First-principles data

Within r²SCANh, La2ZrS5 (space group No. 62) is found to have a calculated E_g of 1.96 eV.

Within PBE+U, K2Mo3O10 (space group C2/c) is found to have a static dielectric constant κ of 10.9. When K2Mo3O10 (C2/c) is measured, the static permittivity is 5.6 (ceramic, microwave frequency, sintered at 520 °C).

Within DFT (LDA), KB3O5 (space group No. 14) is found to have a formation energy per atom of -2.70 eV per atom. In experiments on K2B6O10 (phase not stated), the formation enthalpy is -1107.4 kcal/mol (polycrystal, 298 K, solution calorimetry).

CdIn2S4 (space group No. 227) was studied in r²SCANh (remark: of the electrons alone, at long wavelengths), where its n equals 2.46 and its double refraction equals 0.000. Experiment gives it a refractive index of 2.55.